Simulation summary

## monoclinic zirconium oxide, Ta_Zr–Cl_O complex, charge -1, spin 1/2, on the O site with 3 Zr at a mean 2.09 Å, about C1 symmetry, nucleus: O with 3 Zr at 2.08 to 2.27 Å and 1 Ta at 2.16 Å, 2.16 Å from the atom with the most spin
HSE06 results
remark: this charge is never the stable one
¹⁷O hyperfine coupling (Axx + Ayy + Azz)/3: 0.31 MHz
electron–nuclear dipolar coupling constant T for ¹⁷O (A∥ = A_iso + 2T): -4.29 MHz
¹⁷O quadrupole coupling constant: -1.87 MHz
quadrupolar asymmetry parameter ηQ: 0.50
atomic spin population (Voronoi partitioning): 0.040 electrons
p contribution to the site's PAW-sphere spin magnetisation: 0.009 electrons

## low quartz (silicon dioxide), Li_i–B_Si complex, charge -1, spin 1/2, about C1 symmetry, nucleus: O with 2 Si at 1.60 to 1.66 Å, 1.66 Å from the atom with the most spin
PBEsol on HSE06 geometries results
remark: this charge is never the stable one
¹⁷O hyperfine coupling (Axx + Ayy + Azz)/3: -20.7 MHz
electron–nuclear dipolar coupling constant T for ¹⁷O (A∥ = A_iso + 2T): -1.94 MHz
¹⁷O quadrupole coupling constant: -5.23 MHz
atomic spin population (Voronoi partitioning): 0.017 electrons

## antiferrodistortive strontium titanium oxide, Ag_Ti, charge -2, spin 1/2, about Ci symmetry, nucleus: O with 1 Ti at 1.84 Å, 1 Ag at 2.07 Å and 4 Sr at 2.61 to 2.94 Å, 2.07 Å from the atom with the most spin, mean of 2 alike
DD-PBE0 on HSE06 geometries results
remark: some of the distortion may be the host's own
¹⁷O hyperfine coupling (Axx + Ayy + Azz)/3: -71.9 MHz
electron–nuclear dipolar coupling constant T for ¹⁷O (A∥ = A_iso + 2T): -19.3 MHz
¹⁷O quadrupole coupling constant: -3.31 MHz
atomic spin population (Voronoi partitioning): 0.117 electrons

## HfZrO4 (Pc), Mn on Hf's site, polar orthorhombic phase, Hf and Zr in alternate (001) planes, charge -2, spin 5/2, about C1 symmetry, nucleus: O with 1 Zr at 2.04 Å, 1 Hf at 2.06 Å and 1 Mn at 2.09 Å, 2.09 Å from the atom with the most spin
HSE06 results
¹⁷O hyperfine coupling (Axx + Ayy + Azz)/3: -6.38 MHz
electron–nuclear dipolar coupling constant T for ¹⁷O (A∥ = A_iso + 2T): -0.88 MHz
¹⁷O quadrupole coupling constant: 1.31 MHz
quadrupolar asymmetry parameter ηQ: 0.65
atomic spin population (Voronoi partitioning): 0.048 electrons
s-orbital spin population in the atom's PAW sphere: 0.003 electrons

## hexagonal germanium oxide, S_O, charge +1, spin 1/2, about C1 symmetry, nucleus: O with 2 Ge at 1.73 to 1.75 Å, 3.02 Å from the atom with the most spin
HSE06 results
remark: a lower, rearranged state exists
¹⁷O hyperfine coupling (Axx + Ayy + Azz)/3: -4.82 MHz
electron–nuclear dipolar coupling constant T for ¹⁷O (A∥ = A_iso + 2T): -5.34 MHz
¹⁷O quadrupole coupling constant: -7.32 MHz
quadrupolar asymmetry parameter ηQ: 0.53
atomic spin population (Voronoi partitioning): 0.029 electrons
s-orbital spin population in the atom's PAW sphere: 0.001 electrons

## α-aluminium oxide, Cu_i–Ga_Al complex, charge +3, spin 1, about C1 symmetry, nucleus: O with 4 Al at 1.91 to 2.12 Å and 1 Cu at 1.92 Å, 1.92 Å from the atom with the most spin, the lower in isotropic coupling's size of 2 such
HSE06 results
¹⁷O hyperfine coupling (Axx + Ayy + Azz)/3: -18.6 MHz
electron–nuclear dipolar coupling constant T for ¹⁷O (A∥ = A_iso + 2T): -14.7 MHz
¹⁷O quadrupole coupling constant: -3.38 MHz
quadrupolar asymmetry parameter ηQ: 0.86
atomic spin population (Voronoi partitioning): 0.154 electrons
s-orbital spin population in the atom's PAW sphere: 0.006 electrons

## monoclinic HfO2 (P21/c), Tc on Hf's site, charge +1, spin 1, about C1 symmetry, nucleus: O with 1 Tc at 2.06 Å and 3 Hf at 2.17 to 2.28 Å, 2.06 Å from the atom with the most spin
PBEsol on HSE06 geometries results
¹⁷O hyperfine coupling (Axx + Ayy + Azz)/3: -1.05 MHz
electron–nuclear dipolar coupling constant T for ¹⁷O (A∥ = A_iso + 2T): -3.13 MHz
¹⁷O quadrupole coupling constant: -3.78 MHz
atomic spin population (Voronoi partitioning): 0.054 electrons

## ZrSiO4 (I41/amd), La on Zr's site next to interstitial H, charge +1, spin 1/2, about C1 symmetry, nucleus: O with 1 Si at 1.67 Å and 2 Zr at 2.24 to 2.29 Å, 2.4 Å from the atom with the most spin
DD-PBE0 on HSE06 geometries results
remark: this charge is never the stable one
¹⁷O hyperfine coupling (Axx + Ayy + Azz)/3: -47.8 MHz
electron–nuclear dipolar coupling constant T for ¹⁷O (A∥ = A_iso + 2T): -62.0 MHz
¹⁷O quadrupole coupling constant: -5.11 MHz
atomic spin population (Voronoi partitioning): 0.379 electrons

## wurtzite ZnO (P63mc), Mo on Zn's site, charge +3, spin 1/2, about Cs symmetry, nucleus: O with 1 Mo at 1.79 Å and 2 Zn at 2.13 to 2.14 Å, 1.79 Å from the atom with the most spin
r2SCAN on HSE06 geometries results
remark: in a test radical the isotropic part was over 25% off the all-electron value
¹⁷O hyperfine coupling (Axx + Ayy + Azz)/3: 3.17 MHz
electron–nuclear dipolar coupling constant T for ¹⁷O (A∥ = A_iso + 2T): 1.92 MHz

## C-type yttrium(III) oxide, Ge_Y–Al_Y complex, charge 0, spin 1/2, on the Y site with 6 O at a mean 2.28 Å and the Y site with 6 O at a mean 2.28 Å, about C1 symmetry, nucleus: O with 3 Y at 2.16 to 2.23 Å, 2.63 Å from the atom with the most spin
r2SCAN on HSE06 geometries results
remark: this charge is never the stable one; in a test radical the isotropic part was over 25% off the all-electron value
¹⁷O hyperfine coupling (Axx + Ayy + Azz)/3: -44.3 MHz
electron–nuclear dipolar coupling constant T for ¹⁷O (A∥ = A_iso + 2T): -10.1 MHz

## beta-Ga2O3 (C2/m), K on Ga's site, charge -1, spin 1/2, on the Ga site with 6 O at a mean 2.00 Å, about C1 symmetry, nucleus: O with 2 Ga at 1.91 to 2.08 Å and 1 K at 2.35 Å, with the most spin
PBEsol on HSE06 geometries results
remark: this charge is never the stable one
¹⁷O hyperfine coupling (Axx + Ayy + Azz)/3: -33.6 MHz
electron–nuclear dipolar coupling constant T for ¹⁷O (A∥ = A_iso + 2T): -85.4 MHz
¹⁷O quadrupole coupling constant: -7.11 MHz
atomic spin population (Voronoi partitioning): 0.575 electrons

## zircon-type hafnium orthosilicate, N_O–N_O complex, charge +1, spin 1/2, about C1 symmetry, nucleus: O with 1 Si at 1.62 Å and 2 Hf at 2.07 to 2.40 Å, 2.62 Å from the atom with the most spin
r2SCAN on HSE06 geometries results
remark: a lower, rearranged state exists; in a test radical the isotropic part was over 25% off the all-electron value
¹⁷O hyperfine coupling (Axx + Ayy + Azz)/3: -1.69 MHz
electron–nuclear dipolar coupling constant T for ¹⁷O (A∥ = A_iso + 2T): -5.50 MHz

## rutile stannic oxide (P42/mnm, tetragonal), Ni_Sn, charge +1, spin 1/2, about C2v symmetry, nucleus: O with 1 Ni at 1.85 Å and 2 Sn at 2.11 Å, 3.78 Å from the atom with the most spin
PBEsol on HSE06 geometries results
¹⁷O hyperfine coupling (Axx + Ayy + Azz)/3: 0.00 MHz
electron–nuclear dipolar coupling constant T for ¹⁷O (A∥ = A_iso + 2T): 7.05 MHz
atomic spin population (Voronoi partitioning): 0.070 electrons

## rock-salt magnesia, Os_Mg, charge +2, spin 1, about D4h symmetry, nucleus: O with 1 Os at 1.98 Å and 5 Mg at 2.17 to 2.30 Å, 1.98 Å from the atom with the most spin, mean of 2 alike
PBEsol on HSE06 geometries results
¹⁷O hyperfine coupling (Axx + Ayy + Azz)/3: -1.72 MHz
electron–nuclear dipolar coupling constant T for ¹⁷O (A∥ = A_iso + 2T): 6.42 MHz
¹⁷O quadrupole coupling constant: -3.10 MHz
atomic spin population (Voronoi partitioning): 0.166 electrons